According to r2SCAN, Cs5Rb3F8 (space group R-3m) has an effective mass of conduction electrons within the a–b plane of 0.44 mₑ and a c-axis electron effective mass of 0.45 mₑ.
According to r2SCAN, Ca3SbN (space group P63/mmc) has an effective mass of conduction electrons within the a–b plane of 0.67 mₑ and a c-axis electron effective mass of 0.31 mₑ.
At the r2SCAN+rVV10 level, Tl3Pm2TbTe6 (space group C2/m) shows an electron effective mass me* along the a direction of 0.40 mₑ, a me* along b of 0.42 mₑ and a me* (⊥ ab) of 4.2 mₑ.
At the r2SCAN level, CaLu2O4 (space group Pnma) shows a me* along b of 0.56 mₑ, a c-axis electron effective mass of 0.85 mₑ and an electron effective mass me* along the a direction of 1.4 mₑ.
According to r2SCAN+rVV10, MgSnAsP (space group Cc) has an electron m* at 5° relative to the c axis of 0.13 mₑ, a me* along b of 0.14 mₑ and an effective mass of conduction electrons along a direction inclined 5° to the reciprocal lattice vector a* of 0.15 mₑ.
At the r2SCAN+rVV10 level, Rb2MgNpS4 (space group P2/m) shows a me* along b of 2.7 mₑ and an electron effective mass me* along the a direction of 24 mₑ.
At the r2SCAN+U level, Na4CoAuO5 (space group Cmcm) shows a me* along b of 12 mₑ, an electron effective mass me* along the a direction of 19 mₑ and a c-axis electron effective mass of 24 mₑ.
At the r2SCAN level, NaLi3SiO4 (space group I4_1/a) shows an effective mass of conduction electrons within the a–b plane of 0.56 mₑ and a c-axis electron effective mass of 0.60 mₑ.
At the r2SCAN+rVV10 level, CsRbS2 (space group Pnma) shows a me* along b of 0.30 mₑ, an electron effective mass me* along the a direction of 1.4 mₑ and a c-axis electron effective mass of 3.0 mₑ.
According to r2SCAN, KAsP2O8 (space group P-3) has an effective mass of conduction electrons within the a–b plane of 1.3 mₑ and a c-axis electron effective mass of 1.6 mₑ.
According to r2SCAN+U, Fe-langasite Sr3Fe3NbSi2O14 has an effective mass of conduction electrons within the a–b plane of 23 mₑ and a c-axis electron effective mass of 7.8 mₑ.
According to r2SCAN+rVV10, Ag2SnTe3 (space group Cmc21) has a c-axis electron effective mass of 0.051 mₑ, a me* along b of 0.083 mₑ and an electron effective mass me* along the a direction of 0.089 mₑ.